Simulation summary

| Crystal | Symmetry | Case | experiment | Method | n_BSE(589 nm) |
|---|---|---|---|---|---|
| RbNaLi2S2 | P4mm, tetragonal | - | - | HSE06+BSE | 2.235 |
| GaAl3N4 | Amm2, orthorhombic | -0.5% (001) biaxial strain | - | HSE06+BSE | 2.321 |
| beta-NaFeO2-type magnesium silicon nitride | - | -1.2% [100] uniaxial strain | - | HSE06+BSE | 2.144 |
| 4H-carborundum | - | (10-10) in-plane biaxial strain of +3%, no out-of-plane cell relaxation | unstrained SiC (4H, P63mc): refractive index = 2.7 | HSE06+BSE | 2.741 |
| rock-salt strontium monoxide | - | -1.6% (001) biaxial strain | unstrained SrO (Fm-3m): refractive index = 1.87 (average index) | HSE06+BSE | 2.080 |
| Mg2ZnS3 | Cc, monoclinic | - | - | HSE06+BSE | 2.323 |
| HfZrGe2O8 | I-4m2, tetragonal | (100) in-plane biaxial strain of +1.6%, no out-of-plane cell relaxation | - | HSE06+BSE | 2.092 |
| HfZrO4 | P-4m2 | 1 + 1 superlattice | - | HSE06+BSE | 2.351 |